DFT results

RuP in Pnma, (011) surface by RPBE (remark: on (011), C next to Ru, O to P) → energy of CO2's fragments side by side in RPBE -0.06 eV
delta-Y2S3 by DD-r2SCANH with spin-orbit coupling → excess of the least direct gap over the band gap by DD-r2SCANH 0.00 eV
trigonal HfTiAl in P-3m1, #164, (10-12) facet by r2SCAN meta-GGA (remark: perhaps lowered by a distortion) → surface energy 1.93 J/m²
tetragonal Ag2AlBO4 in I-4, #82 by r2SCAN meta-GGA → calculated least direct gap 1.67 eV
cubic YMn15Ni16 in Fm-3m, #225 by r2SCAN meta-GGA → bulk modulus 143 GPa
rhombohedral Ba3Sn2 in R-3, #148, (11-20) facet by r2SCAN+rVV10 → work function 2.21 eV
orthorhombic Nd3CuGe2 in Pnma, #62, (100) facet by r2SCAN meta-GGA → surface energy 1.07 J/m²
tetragonal In3SbSe2 in I4/mmm, #139 by r2SCAN+rVV10 → formation energy -0.44 eV per atom